(0001) surface of AlN with three fluorine atoms for every four outermost aluminum atoms, surface Al atom (bonded to F and 3 N; 1.7 Å below the adsorbate-free surface's top heavy atom) beside intact adsorbed SiH4, θ = 1.00 nm⁻² by r²SCAN+rVV10 (remark: the slab has an unscreened polarization field; a bond of the surface opens) => interatomic distance between bonded Al and F atoms 1.66 Å, minimum bond distance r_min(Al–N) 1.90 Å, largest bond length d(Al–N) 1.92 Å
Al(CH3)2Cl_ads → Al(CH3)2_ads + Cl_ads on aluminum-terminated Ni2Al3(10-11) by harmonic transition-state theory on r²SCAN+rVV10//rev-vdW-DF2 (remark: the same calculation in rev-vdW-DF2 missed its lab check on barriers) => decadic logarithm of the forward rate coefficient in s⁻¹ at 200 °C 10.1, decadic logarithm of the forward rate coefficient in s⁻¹ at 300 °C 10.5, decadic logarithm of the forward rate coefficient in s⁻¹ at 400 °C 10.9, log10 of the backward rate constant in site⁻¹ s⁻¹ at 300 °C and unit coverages 8.7, log10 of the probability of reaction per surface impingement from the gas at 300 °C 0.0